At the rev-vdW-DF2 level, 4 ML MoS2 with layer sequence (AbA)(BcB)(CaC)(BcB) (sites lettered from the bottom, anions in capitals) (remark: not checked against measurements) shows a VBM energy with the top-side vacuum level set to zero of -5.520 eV and an E_CBM w.r.t. the vacuum above the top surface of -4.540 eV.
At the HSE06 on r2SCAN+rVV10 geometries level, 5-layer WS2 with AbA BaB AcA CbC BcB stacking (sites lettered from the bottom, anions in capitals) (remark: not checked against measurements) shows an E_VBM(Γ) − E_vac (top side) of -5.566 eV, a proportion of the valence-band-edge state localised in layer 1 from the bottom of 2 %, a proportion of the valence-band-edge state localised in layer 2 from the bottom of 14 %, a proportion of the valence-band-edge state localised in layer 3 from the bottom of 36 %, a proportion of the valence-band-edge state localised in layer 4 from the bottom of 38 % and a proportion of the valence-band-edge state localised in layer 5 from the bottom of 10 %.